Calculated properties

| Formula | Space group | System | Method | Calculated smallest valence-to-conduction band gap at the same k-point [eV] |
|---|---|---|---|---|
| Cs2Se (cesium selenide) | Fm-3m, cubic | in the Cs2S lattice | WC | 3.061 |